Simulation summary

crystal & case & functional & remark & result \\
\hline
aqueous-phase Si-N cleavage by HF + AcOH in Si(NH$_{2}$)$_{3}$-N(SiH$_{3}$)$_{2}$ (SiN cluster model) & associative mechanism, 3 additional explicit waters, preformed etchant complex at 1 mol/L & r2SCAN-D4/SMD//B3LYP-D4 & this method missed its lab check; the change with temperature is unreliable; probably overstates the barrier, as another protonated group would leave first; another path, with a much lower barrier, may be taken instead; ωB97M-V's Si-N barriers are far below those from measured etch rates & log10 of the Eyring rate per bond in s⁻¹ (80 °C, 1 mol/L of preassociated etchant) 0.5 \\
aqueous oxidation of the Si-C bond of Si(OH)3-CH2SiH3 (a cluster model of SiC or SiCO) by H2O2 with F⁻ & multi-step oxidation pathway, 3 extra explicit waters, 1 mol L⁻¹ pre-associated etchant & PBE0-D3(BJ)/SMD//B3LYP-D4 & this method missed its lab check; the change with temperature is unreliable & log10 of the Eyring rate per bond in s⁻¹ (80 °C, 1 mol/L of preassociated etchant) -10.2 \\
aqueous cleavage of the P-O bond of PO(OH)2-OPO(OH)2 (a cluster model of phosphosilicate glass) by F⁻ & microsolvated by 3 extra waters, 1 mol/L etchant, associative route & r2SCAN-D4/SMD//B3LYP-D4 & this method missed its lab check; the change with temperature is unreliable & log10 of the Eyring rate per bond in s⁻¹ (80 °C, 1 mol/L of etchant) 0.0 \\
aqueous oxidation of the Si-Si bond of Si(SiH3)(OH)2-SiH3 (a cluster model of silicon) by H2O2 with F⁻ & multi-step oxidation pathway, 3 extra explicit waters, 1 mol L⁻¹ pre-associated etchant & LC-ωPBE-D3(BJ)/SMD//B3LYP-D4 & this method missed its lab check; the change with temperature is unreliable & log10 of the Eyring rate per bond in s⁻¹ (80 °C, 1 mol/L of preassociated etchant) -0.3 \\
the aqueous cleavage of the Si-O bond of Si(CH=CH2)(OH)2-OSiH3 (a cluster model of a low-k film or a silane's monolayer) by HF2⁻ & 3 further explicit waters, etchant at 1 mol/L, associative path & LC-ωPBE-D3(BJ)/SMD//B3LYP-D4 & this method missed its lab check; the change with temperature is unreliable & log10 of the Eyring rate per bond in s⁻¹ (80 °C, 1 mol/L of etchant) 2.7 \\
aqueous-phase rupture of the Si–Ge linkage in Si(GeH$_{3}$)(OH)$_{2}$-GeH$_{3}$, a cluster mimicking SiGe, by OH⁻ in the presence of N(CH$_{3}$)$_{4}$⁺ & associative mechanism, 3 additional explicit waters, preformed etchant complex at 1 mol/L & ωB97M-V/C-PCM//B3LYP-D4 & this method missed its lab check; the change with temperature is unreliable; ωB97M-V's barriers for Ge and SiGe are far above those from measured etch rates & log10 of the Eyring rate per bond in s⁻¹ (80 °C, 1 mol/L of preassociated etchant) 4.7 \\
breaking of the Sn-O bond by HF(aq) in tin silicate modeled as the cluster Sn(OH)$_{3}$-OSi(OH)$_{3}$ & 3 additional explicit H₂O, etchant at 1 mol L⁻¹, path starting with binding of the new group at the metal center & PBE0-D3(BJ)/SMD//B3LYP-D4 & this method missed its lab check; the change with temperature is unreliable; the metal has fewer neighbors than in many solids, so may react far more easily than its film; the metal may hold too few waters; ωB97M-V's barriers on metals are below measured ones; forms with a further bridge, which can be much lower, were left out & log10 of the Eyring rate per bond in s⁻¹ (80 °C, 1 mol/L of etchant) 6.4 \\
aqueous cleavage of the Si-O bond of SiH2(OSiH3)-OSiH3 (a cluster model of hydrogen silsesquioxane) by water (helped by H3PO4) & microsolvated by 3 extra waters, 1 mol/L etchant, associative route & ωB97M-V/C-PCM//B3LYP-D4 & this method missed its lab check; the change with temperature is unreliable & log10 of the Eyring rate per bond in s⁻¹ (80 °C, 1 mol/L of etchant) -1.8; log10 of the Eyring rate per bond in s⁻¹ (160 °C, 1 mol/L of etchant) -1.0 \\
the aqueous cleavage of the Si-C bond of Si(OH)3-CH2SiH3 (a cluster model of SiC or SiCO) by acid hydrolysis with H3O⁺ & 6 further explicit waters, etchant at 1 mol/L, direct path with no adduct & LC-ωPBE-D3(BJ)/SMD//B3LYP-D4 & this method missed its lab check; the change with temperature is unreliable; probably too high, as the hydronium must stay beside the bond & log10 of the Eyring rate per bond in s⁻¹ (80 °C, 1 mol/L of etchant) -12.0; log10 of the Eyring rate per bond in s⁻¹ (160 °C, 1 mol/L of etchant) -9.2 \\
aqueous-phase scission of the silicon–oxygen bond in Si(OSiH$_{3}$)$_{2}$F-OSiH$_{3}$ (a molecular model for SiO$_{2}$) by NH$_{3}$ & microsolvated by 3 extra waters, 1 mol/L etchant, associative route & r2SCAN-D4/SMD//B3LYP-D4 & this method missed its lab check; the change with temperature is unreliable & log10 of the Eyring rate per bond in s⁻¹ (80 °C, 1 mol/L of etchant) 1.0 \\
aqueous cleavage of the Si-F bond of Si(OH)3-F by water (helped by NH4⁺) & microsolvated by 3 extra waters, 1 mol/L etchant, associative route & DLPNO-CCSD(T)/CBS//B3LYP-D4 plus ωB97M-V/SMD solvation & this method missed its lab check; the change with temperature is unreliable & log10 of the Eyring rate per bond in s⁻¹ (80 °C, 1 mol/L of etchant) -2.2 \\
acid hydrolysis of the Si–N bond in the silicon nitride cluster model Si(NHSiH$_{3}$)(NH$_{2}$)$_{2}$-NH$_{2}$ by H$_{3}$O⁺ in aqueous solution & microsolvated by 3 extra waters, 1 mol/L etchant, associative route & ωB97M-V/C-PCM//B3LYP-D4 & this method missed its lab check; the change with temperature is unreliable; ωB97M-V's Si-N barriers are far below those from measured etch rates & log10 of the Eyring rate per bond in s⁻¹ (80 °C, 1 mol/L of etchant) 8.3; log10 of the Eyring rate per bond in s⁻¹ (160 °C, 1 mol/L of etchant) 8.7 \\
aqueous cleavage of the Sn-O bond of Sn(CH3)(OH)2-OSn(OH)2CH3 (a cluster model of a tin-oxo resist) by two HF & microsolvated by 3 additional H2O, c(preassociated etchant) = 1 mol/L, entering ligand first adds to the metal center & r2SCAN-D4/SMD//B3LYP-D4 & this method missed its lab check; the change with temperature is unreliable; the metal has fewer neighbors than in many solids, so may react far more easily than its film; the metal may hold too few waters; ωB97M-V's barriers on metals are below measured ones; forms with a further bridge, which can be much lower, were left out & log10 of the Eyring rate per bond in s⁻¹ (80 °C, 1 mol/L of preassociated etchant) 7.2 \\
the aqueous cleavage of the Si-N bond of Si(NHSiH3)3-NH2 (a cluster model of silicon nitride) by H2O2 (keeping its O-O bond) & 3 further explicit waters, etchant at 1 mol/L, associative path & PBE0-D3(BJ)/SMD//B3LYP-D4 & this method missed its lab check; the change with temperature is unreliable; ωB97M-V's Si-N barriers are far below those from measured etch rates & log10 of the Eyring rate per bond in s⁻¹ (80 °C, 1 mol/L of etchant) 3.2 \\
the aqueous cleavage of the Al-O bond of Al(OH)2(H2O)-OSi(OH)3 (a cluster model of a silicate of Al) by H2PO4⁻ & 3 further explicit waters, etchant at 1 mol/L, a path on which the metal first binds the new group & r2SCAN-D4/SMD//B3LYP-D4 & this method missed its lab check; the change with temperature is unreliable; the metal has fewer neighbors than in many solids, so may react far more easily than its film; the metal may hold too few waters; ωB97M-V's barriers on metals are below measured ones; forms with a further bridge, which can be much lower, were left out & log10 of the Eyring rate per bond in s⁻¹ (80 °C, 1 mol/L of etchant) 6.3; log10 of the Eyring rate per bond in s⁻¹ (160 °C, 1 mol/L of etchant) 7.5 \\
H$_{3}$O⁺-mediated In–O bond hydrolysis in In(OH)$_{2}$(H$_{2}$O)–OIn(OH)$_{2}$(H$_{2}$O) (In$_{2}$O$_{3}$ cluster model) in aqueous solution & 3 extra explicit H2O, [etchant] = 1 M, hydrolysis pathway & r2SCAN-D4/SMD//B3LYP-D4 & this method missed its lab check; the change with temperature is unreliable; the metal has fewer neighbors than in many solids, so may react far more easily than its film; the metal may hold too few waters; ωB97M-V's barriers on metals are below measured ones; forms with a further bridge, which can be much lower, were left out & log10 of the Eyring rate per bond in s⁻¹ (80 °C, 1 mol/L of etchant) 5.7; log10 of the Eyring rate per bond in s⁻¹ (160 °C, 1 mol/L of etchant) 6.9 \\
Mo–O scission in MoO$_{3}$ by NH$_{2}$OH(aq) (attacking atom: O, cluster model: MoO$_{2}$(OH)-OMoO$_{2}$OH) & 3 additional explicit H₂O, etchant at 1 mol L⁻¹, path starting with binding of the new group at the metal center & r2SCAN-D4/SMD//B3LYP-D4 & this method missed its lab check; the change with temperature is unreliable; rough, as its top isn't a saddle; the metal has fewer neighbors than in many solids, so may react far more easily than its film; the metal may hold too few waters; ωB97M-V's barriers on metals are below measured ones; forms with a further bridge, which can be much lower, were left out & log10 of the Eyring rate per bond in s⁻¹ (80 °C, 1 mol/L of etchant) 5.9 \\
the aqueous cleavage of the Si-Si bond of SiH(OSiH3)(SiH3)-SiH3 (a cluster model of silicon's native oxide) by OH⁻ & 3 further explicit waters, etchant at 1 mol/L, associative path & DLPNO-CCSD(T)/CBS//B3LYP-D4 plus ωB97M-V/SMD solvation & this method missed its lab check; the change with temperature is unreliable; rough, as its top isn't a saddle & log10 of the Eyring rate per bond in s⁻¹ (80 °C, 1 mol/L of etchant) 5.1 \\
the aqueous cleavage of the Sn-O bond of Sn(CH3)(OH)2-OSn(OH)2CH3 (a cluster model of a tin-oxo resist) by HF with H3O⁺ & 3 further explicit waters, etchant at 1 mol/L, its parts already together, a path on which the metal first binds the new group & r2SCAN-D4/SMD//B3LYP-D4 & this method missed its lab check; the change with temperature is unreliable; the metal has fewer neighbors than in many solids, so may react far more easily than its film; the metal may hold too few waters; ωB97M-V's barriers on metals are below measured ones; forms with a further bridge, which can be much lower, were left out & log10 of the Eyring rate per bond in s⁻¹ (80 °C, 1 mol/L of preassociated etchant) 6.3 \\
aqueous-phase scission of the aluminum–nitrogen bond in Al(OH)$_{2}$(H$_{2}$O)-NHAl(OH)$_{2}$(H$_{2}$O) (a molecular model for AlN) by H$_{2}$SO$_{4}$ & microsolvated by 3 additional H2O, c(preassociated etchant) = 1 mol/L, entering ligand first adds to the metal center & r2SCAN-D4/SMD//B3LYP-D4 & this method missed its lab check; the change with temperature is unreliable; the metal has fewer neighbors than in many solids, so may react far more easily than its film; the metal may hold too few waters; ωB97M-V's barriers on metals are below measured ones; forms with a further bridge, which can be much lower, were left out & log10 of the Eyring rate per bond in s⁻¹ (80 °C, 1 mol/L of preassociated etchant) 0.1; log10 of the Eyring rate per bond in s⁻¹ (160 °C, 1 mol/L of preassociated etchant) 2.7 \\
wet-etch reaction in which HF in water breaks the Si-Si bond of silicon modeled as a SiH(SiH$_{3}$)$_{2}$-SiH$_{3}$ cluster & microsolvated by 3 additional H2O, c(etchant) = 1 mol/L, direct path without an adduct & ωB97M-V/C-PCM//B3LYP-D4 & this method missed its lab check; the change with temperature is unreliable & log10 of the Eyring rate per bond in s⁻¹ (80 °C, 1 mol/L of etchant) -7.5 \\
the aqueous cleavage of the Zn-O bond of Zn(OH)(H2O)2-OSn(OH)3 (a cluster model of an oxide of In, Ga, Zn or Sn, such as IGZO or ITO) by H2O2 (keeping its O-O bond) & 3 further explicit waters, etchant at 1 mol/L, a path on which the metal first binds the new group & r2SCAN-D4/SMD//B3LYP-D4 & this method missed its lab check; the change with temperature is unreliable; the metal has fewer neighbors than in many solids, so may react far more easily than its film; the metal may hold too few waters; ωB97M-V's barriers on metals are below measured ones; forms with a further bridge, which can be much lower, were left out & log10 of the Eyring rate per bond in s⁻¹ (80 °C, 1 mol/L of etchant) 9.5 \\
the aqueous oxidation of the Ge-Si bond of GeH(GeH3)(SiH3)-SiH3 (a cluster model of SiGe) by H2O2 & 3 further explicit waters, etchant at 1 mol/L, multistep oxidation & r2SCAN-D4/SMD//B3LYP-D4 & this method missed its lab check; the change with temperature is unreliable; ωB97M-V's barriers for Ge and SiGe are far above those from measured etch rates & log10 of the Eyring rate per bond in s⁻¹ (80 °C, 1 mol/L of etchant) -4.3 \\
the aqueous cleavage of the Ge-H bond of Ge(SiH3)3-H (a cluster model of SiGe) by HF & 3 further explicit waters, etchant at 1 mol/L, direct path with no adduct & r2SCAN-D4/SMD//B3LYP-D4 & this method missed its lab check; the change with temperature is unreliable; ωB97M-V's barriers for Ge and SiGe are far above those from measured etch rates & log10 of the Eyring rate per bond in s⁻¹ (80 °C, 1 mol/L of etchant) -8.3 \\